With DFT-r2SCAN, we obtain for a Zn atom (bonded to 5 O; to 4 O without the defect; 2.38 Å from the defect) at an O vacancy holding two H (charge +2; as one H on metal and a hydroxyl; the missing O was bonded to 2 In, 1 Ga and 1 Zn; nearest metals Zn at 2.0 Å, Ga at 2.1 Å, In at 2.6 Å, In at 2.7 Å and Ga at 3.3 Å) in a-InGaZnO4 at a low density of 4.75 g/cm³ (remark: such values missed their lab check; a learned potential made the glass) a ⁶⁷Zn quadrupolar coupling constant C_Q of -20.4 MHz and a quadrupolar asymmetry of 0.81.